compound, case, method, remark, ¹¹⁵In quadrupolar coupling constant C_Q [MHz]
"a-InGaZnO4 (low density, 5.53 g/cc)", "In atom (bonded to 5 O at 2.08 to 2.14 Å), pristine, quenched model 2", r2SCAN with semicore states, "such values missed their lab check, which had only other elements; a learned potential made the glass", -221